First-principles data

rev-vdW-DF2 predicts that Hf(NMe2)4 adsorbed on TiN(111), with a full layer of F in the places of the next N (1.08 intact molecules per nm²) (remark: not checked against measurements; an idealized termination) has an adsorption energy, defined as E(adsorbate/surface) − E(surface) − E(free adsorbate) of -0.59 eV.
r2SCAN+rVV10 gives GaMe3 adsorbed on α-quartz SiO2(0001) with 9.7 F per nm² (0.70 intact molecules per nm²) (remark: not checked against measurements) an adsorption energy, defined as E(adsorbate/surface) − E(surface) − E(free adsorbate) of -0.37 eV.
r2SCAN+rVV10 gives HNMe2 adsorbed on Si(111), with one OH on each top Si atom (0.87 intact molecules per nm²) (remark: not checked against measurements; an idealized termination) an adsorption energy, defined as E(adsorbate/surface) − E(surface) − E(free adsorbate) of -0.86 eV.
optB88-vdW//rev-vdW-DF2 gives N(CH3)2-precovered (3.5 nm⁻²), Si-terminated NiSi2(111) with adsorbed SiH3N(CH3)2 (A = 1.15 nm²) (remark: the same calculation in rev-vdW-DF2 missed its lab check on clean surfaces) an energy of adsorption (negative = exothermic) of -0.63 eV.